Calculated properties

| Compound | Space group | Theory | Result |
|---|---|---|---|
| CsLuCdTe3 | Cmcm | r2SCAN+rVV10 | εs 11.7 |
| TlPb5S6 | C2/m, no. 12 | r2SCAN meta-GGA | total magnetic moment per atom 0.00 μB/atom |
| LaSiP3 | P2_1/c, no. 14 | r2SCAN meta-GGA | mean atomic volume 22.1 Å3/atom |
| AgScS2 | Pnma, no. 62 | r2SCAN meta-GGA | ΔHf -1.41 eV/atom |
| TaTc | Pm-3m, no. 221 | DFT (PBEsol) | intrinsic (phonon-limited) resistivity along the easy transport direction at 300 K 3.69 μΩ cm; maximum-to-minimum directional resistivity ratio 1.00; phonon-limited electrical resistivity at 77 K from the Ziman formula 0.45 μΩ cm; phonon-limited temperature coefficient of resistivity α (300 K) 0.38 % per K; Drude relaxation time at 300 K 41.7 fs; PBEsol plasma energy 5.64 eV |
| BaGa2SiS6 | P1, no. 1 | r2SCAN meta-GGA | optical permittivity ε_opt 5.20 |
| 1H-CaAlSi | - | r2SCAN+rVV10 | calculated density 2.38 g/cm3; signed distance to the hull of all other phases (positive above) -3 meV atom⁻¹; E_coh 4.04 eV/atom; Fermi-level density of states 0.32 per eV per atom |
| ordered Ba0.5Sr0.5Be2N2 | I422, no. 97 | r2SCAN meta-GGA | total magnetic moment per atom 0.00 μB/atom |
| Li2BaGe2 | I4/mmm | r2SCAN+rVV10 | total magnetic moment per atom 0.00 μB/atom |
| double perovskite Ba2CdWO6 | - | HSE06 hybrid DFT | calculated energy gap 4.63 eV |
| LiMnP | R-3m, no. 166 | r2SCAN meta-GGA | electron effective mass for density of states calculations 2.97 m0; electron effective mass in the lightest direction 1.02 m0; effective electron mass mn* in the direction of largest mass 2.69 m0; vertical energy gap from the conduction band edge to the next band up 0.43 eV; hole density-of-states effective mass 2.82 m0; effective hole mass mh* along the direction of smallest mass 1.21 m0 |
| La2Th | Immm, no. 71 | r2SCAN meta-GGA | mean atomic volume 34.8 Å3/atom |